DFT results

* Co1 Ni3 Pd3 [Imm2, #44]: HISS maximum spin magnetic moment on a single atom 2.431 μ_B
* MgY3N [R-3c], (10-10) surface, 3.9 Å film: r2SCAN+D3(BJ) calculated E$_{g}$ 0.00 eV
* Ca1 Sn1 Zn1 [F-43m, #216], Cd$_{\mathrm{Sn}}$, 1 in 8: LDA energy of substitution 1.15 eV
* Mo2 Sn1 V3 [Cmmm, #65]: mBEEF (remark: doubtful: it includes the strain energy of another functional's geometry) ΔH$_{f}$ -0.11 eV/atom
* IrRhGe4 [I41/amd], (010) surface, 8.3 Å film: HSE03+SOC E$_{vac}$ − E$_{F}$ 4.69 eV
* Mn1 O8 Sn1 Sr4 [P4/mmm, #123], Se$_{\mathrm{O}}$ (next to 1 Sn), 1 in 16: GGA-PBEsol (remark: not the ground state) density of electronic states g(E) within roughly 0.4 eV on either side of the Fermi level 0.212 states/eV per atom, spin polarization near E$_{F}$ 79.49 %, net spin magnetization integrated over the cell 6 μ_B, maximum spin magnetic moment on a single atom 2.467 μ_B
* Ga2 Sr5 [C2/c, #15]: PET-OMAD-S (machine-learned potential) wavenumber of the lowest-lying optical phonon at the Brillouin zone centre (negative if imaginary) 38.74 cm⁻¹
* Ca1 Sr2 Zn9 [C2/m, #12]: r2SCAN+SOC density of electronic states g(E) within roughly 0.4 eV on either side of the Fermi level 0.437 states/eV per atom
* Nb1 Ru1 Ta1 [Fmm2, #42]: MACE-MPA-0 (machine-learned potential) atomic volume 16.6 Å³ per atom
* Ca4 Eu2 Pb3 Sn5 [C2, #5]: GGA-PBEsol density of electronic states g(E) within roughly 0.4 eV on either side of the Fermi level 1.171 states/eV per atom, spin polarization near E$_{F}$ 60.69 %, maximum spin magnetic moment on a single atom 6.869 μ_B, mixing energy relative to EuCa$_{2}$Sn$_{4}$ and EuCa$_{2}$Pb$_{4}$ in the Immm structure 6.837 meV/atom
* F5 Mg1 Mo1 [C2/c, #15], Na$_{\mathrm{Mg}}$, 1 in 4: B3LYP (remark: not the ground state) net spin magnetization integrated over the cell 11 μ_B, maximum spin magnetic moment on a single atom 1.919 μ_B
* K4Si2AsP3 [Cm]: MACE-MPA-0+D3(BJ) (machine-learned potential) bulk modulus B 33 GPa
* Ba6 Ge3 Si1 Sn2 Zn6 [P-62m, #189]: BLYP (remark: doubtful: it includes the strain energy of another functional's geometry) mixing energy relative to Ba$_{2}$Zn$_{2}$GeSn and Ba$_{2}$Zn$_{2}$GeSi in the P-6m2 structure -3.833 meV/atom
* Ca1 Cu1 La1 Pd1 [F-43m, #216], Cu$_{\mathrm{Pd}}$ (q = 0), 32-atom cell, from the pure elements: GGA-PBEsol ΔE$_{f}$ 1.24 eV
* Co3 Cu2 Ni1 [P-6m2, #187]: PET-OMat-S (machine-learned potential) C44 57.33 GPa, VRH Poisson's ratio 0.312, longitudinal sound speed in the polycrystalline material 5.501 km/s, isotropic aggregate V$_{S}$ 2.875 km/s, Debye temperature Θ$_{D}$ from the average sound velocity 429.1 K
* C6 Nb1 Ta3 V2 [P3m1, #156], Vac$_{\mathrm{C}}$ (q = 0) (site 1 of 6), 48-atom cell: MS-PBEl density of electronic states g(E) within roughly 0.4 eV on either side of the Fermi level 0.397 states/eV per atom
* Lu1 P1 Pt1 (11-20) [P-6m2, #187], 10.1 Å film: GGA-PBEsol density of electronic states g(E) within roughly 0.2 eV on either side of the Fermi level 0.328 states/eV per atom
* Ca1 S2 Sn1 [P4/nmm, #129]: r²SCAN atomic volume 24.1 Å³ per atom
* InGa3AlP5 [Cm], (010) surface, 5.9 Å film: HSE06 calculated min. direct gap 1.411 eV
* zinc-blende InN, Rh$_{\mathrm{In}}$, 1 in 16: HSE06 (remark: doubtful) net spin magnetization integrated over the cell 0.250 μ_B, maximum spin magnetic moment on a single atom 0.191 μ_B
* TaMo2RuGe8 [Pm], neutral Ge vacancy (site 6 of 8), 24-atom cell, from the pure elements: HSE06 (remark: doubtful: it includes the strain energy of another functional's geometry) ΔE$_{f}$ 1.97 eV
* Ir4Co [I4/m]: r²SCAN net spin moment 0.49 μB/atom
* In1 O4 Ta1 (1 0 0) [Cmmm, #65], 13.5 Å film: GGA-PBEsol E$_{vac}$ − E$_{VBM}$ 7.05 eV
* As1 Co1 Nb4 (1 0 1) [P4/mcc, #124], 3.9 Å film: GGA-PBEsol calculated E$_{g}$ 0.00 eV
* Cu1 Ge2 P3 [Imm2, #44]: SevenNet-l3i5 (machine-learned potential) bulk modulus B 80 GPa [observed: Cu1 Ge2 P3 (E1, F-43m): bulk modulus = 86.7 GPa]
* Ag5 Sn1 [R32, #155]: N12 density of electronic states g(E) within roughly 0.4 eV on either side of the Fermi level 0.284 states/eV per atom
* Bi1 O3 Sc1 (0 0 1) [P2$_{1}$/c, #14], 15.0 Å film: HSE06 E$_{vac}$ − E$_{CBM}$ 2.00 eV
* Hf4 Sc1 Zn5 (1 1 0) [P4/mmm, #123], 4.6 Å film: r²SCAN density of electronic states g(E) within roughly 0.2 eV on either side of the Fermi level 0.949 states/eV per atom
* TaSnSe4 [C2/m]: MS-B86bl (remark: doubtful: the average over energy may be far from the value at the Fermi level itself, and can even change the other way) density of electronic states g(E) within roughly 0.4 eV on either side of the Fermi level 0.326 states/eV per atom
* Cd3 S2 Te2 Zn1 [Pm, #6], V$_{\mathrm{Zn}}$ (q = 0), 32-atom cell: r2SCAN+D3(BJ)-ATM calculated width of the largest electronic gap close to E$_{F}$ 1.086 eV, calculated E$_{gap}$ (HOMO-LUMO) 0.000 eV
* Al3 Cu2 Pt1 Zr3 [P31m, #157], V$_{\mathrm{Cu}}$ (q = 0), 27-atom cell: r²SCAN avg. 1NN radial relaxation around the defect (+ outward, − inward) 0.001 Å, largest host-atom relaxation distance 0.056 Å
* HfTi2MoN4 [P2/m]: r²SCAN average distance between Ti and its 6 nearest neighbours 2.147 Å, average distance between Hf and its 6 nearest neighbours 2.177 Å